LaNi2Pt2Ga6 (Amm2, orthorhombic) | LDA (remark: doubtful: it includes the strain energy of another functional's geometry) | formation energy referenced to the P-6m2 phases of LaPt4Ga6 and LaNi4Ga6: -3.080 meV per atom